Simulation summary

At the ωB97X-D3(BJ) level, gaseous GeMe3(NEt2) (name: (diethylamino)trimethylgermane) shows a center–ligand internuclear distance R(Ge–C) of 1.950 angstrom, a Ge–N interatomic distance of 1.843 angstrom, a smallest C–Ge–C bond angle of 109 °, a θ<sub>max</sub>(C–Ge–C) of 111 °, a C-Ge-N bond angle (min.) of 107 ° and a ∠(C–Ge–N)_max of 112 °. At the optB88-vdW//rev-vdW-DF2 level, the reaction cyclo[C(CH2CH3)CH2CH2CHCH]* → EtCpH* + H* on Ni/Si-terminated NiSi(111) (EtCpH: 1-ethylcyclopentadiene) (remark: not checked against measurements) shows a reaction energy at infinite separation of the adsorbed species of 0.26 eV. At the DFT-r2SCAN level, P-doped SiGe (F-43m, 8.7×10²⁰ cm⁻³, 3.7% of Ge sites substituted) (ordered alloy, periodic array of neutral dopants, at the undoped r2SCAN lattice) (remark: the same calculation in HSE06 missed its lab check) shows a spin–orbit coupling (SOC) correction to the optical mass for rigid-band filling of the pure host to the same electron density of 0.0 %. At the ωB97M-V//ωB97X-D3(BJ) level, the gas-phase dissociation ZnCl2(PH3)⁺ (in loosely held pieces) → ZnCl2 + PH3⁺ (remark: not checked against measurements; DFT may falsely share the charge between the ion's pieces) shows a D(0 K) of 0.65 eV. At the HISS + transition-state theory with a kT/h prefactor level, V_O near the a-Al<sub>2</sub>O<sub>3</sub>/bixbyite-In<sub>2</sub>O<sub>3</sub>(001) interface (4.8 Å into the bixbyite In2O3 from interface 2, total charge 0, reaction: the O vacancy + H2 → 2 H on its cations) (remark: one path at one site in one model; not checked against measurements) shows a log₁₀ of the forward reaction rate (s⁻¹) including zero-point energy at 125 °C of 5.8, a log₁₀ of the forward reaction rate (s⁻¹) including zero-point energy at 400 °C of 8.9, a decadic logarithm of the ZPVE-corrected rate constant of the reverse reaction in s⁻¹ at 125 °C of -8.2 and a decadic logarithm of the ZPVE-corrected rate constant of the reverse reaction in s⁻¹ at 400 °C of 0.6. At the transition-state theory on r2SCAN+rVV10 level, bis(ethylcyclopentadienyl)ruthenium adsorbed on a full inhibitor layer of butanal (bound by butanal + H* → C4H9O*; 3.0 per nm²) on hydroxylated ZrO<sub>2</sub>(-111) in the monoclinic phase, with 4.5 bridging OH/nm² (1.33 nm² cell) (remark: not checked against measurements; with estimated vibrations) shows an Arrhenius desorption activation energy of the intact molecule at 250 °C of 0.61 eV, a log10 A (s⁻¹), molecular desorption, 250 °C of 18.2, a base-10 logarithm of the rate constant for desorption of the intact molecule in s⁻¹ at 150 °C of 11.0 and a base-10 logarithm of the rate constant for desorption of the intact molecule in s⁻¹ at 250 °C of 12.4. At the DFT-r2SCAN level, N at a vacancy trap on the Al sublattice of cubic RhAl (rhodium aluminide) [Pm-3m] (N next to 4 Al and 1 Rh, one Rh atom moved from its own site to a site of Al) shows a smallest ħω of the three localized N modes in a rigid host lattice of 61 meV, a N LVM energy (middle of 3 modes, fixed host) of 65 meV and a highest of the three localised-mode energies of nitrogen (frozen host) of 70 meV. According to DFT-r2SCAN, an O atom (bonded to 1 In and 2 Ga at 1.82 to 2.15 Å) in amorphous In-Ga-Zn oxide (In:Ga:Zn = 2:2:1) (defect-free, quenched sample 5) (remark: such values missed their lab check; a learned potential made the glass) has a ¹⁷O QCC (C_Q) of 5.30 MHz and a η<sub>Q</sub> of 0.39.